Calculations on the copper scandium telluride CuScTe2 (space group P-4m2, No. 115) with LDA (remark: doubtful: it includes the strain energy of another functional's geometry) yield a formation enthalpy of -0.7 eV per atom.

Calculations on MoH3F3 (space group R3m) with HSE06+D3 yield a calculated E_gap of 4.1 eV.